Calculated properties

| formula | space group | system | functional | remark | result |
|---|---|---|---|---|---|
| GaInO$_4$Zn | #10 | Sn$_\text{In}$–V$_\text{In}$ center, cation-ordered structure, lowest-energy configuration for each charge state | DD-r2SCAN | the supercell may bias an open shell's anisotropy; not checked against measurements | strain derivative of the defect formation energy, dE_f/dε, for biaxial tension in the (001) plane, q = -1, E$_F$ at the VBM 69 meV/%; ∂E$_{form}$/∂ε for [100] uniaxial loading with free lateral relaxation, tensile strain positive, charge -1, Fermi energy at the VBM 31 meV/% |
| single interstitial Al atom in a-SiOCN:H with 11% H | - | 0 charge state, average over supercells | PBEsol on r2SCAN geometries | not checked against measurements; the glass is a bond-switching model; a lower path may be missing | diffusion barrier for 10 Å of travel starting at the global-minimum site 2.76 eV |
| a 6-atom Ir cluster on bare TiN(100) | - | lowest heaped or upright form | r2SCAN+rVV10 | - | closest Ir···Ir contact within the cluster 2.40 angstrom; minimum distance to surface N atoms 1.98 angstrom; Σq_Bader over the cluster atoms -1.85 e; net spin magnetization of the cluster by Hirshfeld partitioning 1.6 Bohr magnetons; E$_{adh}$ (vs. isolated cluster at its as-adsorbed geometry, positive if bound) 13.62 eV |
| polar orthorhombic Hf$_{0.5}$Zr$_{0.5}$O$_2$ (space group Pca2_1) with 12.5% of the cations replaced by Nb and 6.25% of the anions replaced by N | - | no applied stress, one quasirandom Hf$_{14}$Zr$_{14}$Nb$_4$O$_{60}$N$_4$ supercell, single-domain homogeneous reversal, Pbcm-mediated, O crossing from one side of the cation planes to the other | PBEsol | the same calculation in r2SCAN+rVV10 missed its lab check; real films switch at far lower fields | theoretical intrinsic coercivity from the steepest slope of the polarization-reversal path, forward 15.4 MV/cm; E$_c$,int from the path's maximum slope, backward direction 15.5 MV/cm |